DFT results

Task: estimate the r2SCAN meta-GGA result for NaBiTi2O6 (P1).
Answer: net spin moment 0.00 Bohr magnetons per atom

Q: What does r2SCAN meta-GGA give for Ta2O5 (ditantalum pentoxide) (I41/amd)?
A: The formation enthalpy is -3.09 eV per atom.
Experimentally, Ta2O5 (phase not stated) has a formation enthalpy of -488.8 kcal/mol (298 K, combustion calorimetry).